RPBE//r2SCAN+rVV10 predicts that the reaction Zr* + 4 F* + 2 HCOOH(g) → Zr vacancy + ZrF2(HCOO)2(g) + 2 HF(g) at a top Zr atom (originally bonded to 6 F) on β-ZrF₄ (-111) surface (1.80 nm² surface cell) (remark: r2SCAN+rVV10 missed its lab check on which materials etch) has an overall reaction energy per atom removed of 1.40 eV.
ωB97M-V//r2SCAN+rVV10 predicts that the etch reaction NiCl2(s) + 2 H(Me2amd)(g) → Ni(Me2amd)2(g) + 2 HCl(g) (Me2amd = N,N'-dimethylacetamidinate) of bulk NiCl2 (R-3m) (remark: only r2SCAN+rVV10 has a lab check's verdict) has an overall reaction energy per atom removed of 3.14 eV.
r2SCAN+rVV10 gives the reaction Hf* + 4 Cl* + 4 HNMe2(g) → Hf vacancy + Hf(NMe2)4(g) + 4 HCl(g) at a top Hf atom (originally bonded to 4 O and 3 Cl) on Cl-terminated m-HfO₂(-111) (9.2 Cl nm⁻²) (1.31 nm² surface cell) (remark: this method missed its lab check on which materials etch; includes the strain of a crowded layer; may include a rearrangement of the surface) an overall reaction energy per atom removed of 5.53 eV.
ωB97M-V//r2SCAN+rVV10 predicts that the reaction Zr* + 4 F* + 4 Zn(C2H5)2(g) → Zr vacancy + Zr(C2H5)4(g) + 4 ZnF(C2H5)(g) at a top Zr atom (originally bonded to 6 F) on β-ZrF4(100) (1.54 nm² cell) (remark: r2SCAN+rVV10 missed its lab check on which materials etch) has an overall reaction energy per atom removed of 8.63 eV.
rev-vdW-DF2//r2SCAN+rVV10 gives the reaction Ni* + 2 F* + 2 Al(CH3)3(g) → Ni vacancy + Ni(CH3)2(g) + 2 AlF(CH3)2(g) at a top Ni atom (originally bonded to 5 F) on NiF2(110) (1.20 nm² cell) (remark: r2SCAN+rVV10 missed its lab check on which materials etch; another spin state is close in energy) an overall reaction energy per atom removed of 1.65 eV.
ωB97M-V//r2SCAN+rVV10 predicts that the reaction Hf* + 4 F* + CO(g) → Hf vacancy + HfF4(CO)(g) at a top Hf atom (originally bonded to 6 F) on HfF4(100) (1.52 nm² cell) (remark: not checked against measurements) has an overall reaction energy per atom removed of 3.37 eV.
RPBE//r2SCAN+rVV10 predicts that the reaction Ga* + 3 F* + 2 CH4(g) → GaF(CH3)2(g) + 2 HF(g) at the added Ga atom (originally bonded to 6 F) on GaF₃(01-12) with a single extra GaF₃ formula unit (2.01 nm² surface cell) (remark: r2SCAN+rVV10 missed its lab check on which materials etch) has an overall reaction energy per atom removed of 2.46 eV.
HSE06-D3(BJ)//r2SCAN+rVV10 gives the etch reaction AlF3(s) + 3 HI(g) → AlI3(g) + 3 HF(g) of bulk AlF3 (R-3c) (remark: only r2SCAN+rVV10 has a lab check's verdict) an overall reaction energy per atom removed of 3.70 eV.